DFT results

At the scalar-relativistic Hartree-Fock level, an isolated neutral F–Mo atom pair (b = 0 trajectory on the lowest electronic state found, as a function of relative translational energy) (remark: not checked against measurements) shows a distance of closest approach at 1 eV of 1.511 Å, a distance of closest approach at 3 eV of 1.449 Å, a distance of closest approach at 10 eV of 1.309 Å, a distance of closest approach at 30 eV of 1.102 Å, a distance of closest approach at 100 eV of 0.857 Å and a distance of closest approach at 300 eV of 0.660 Å.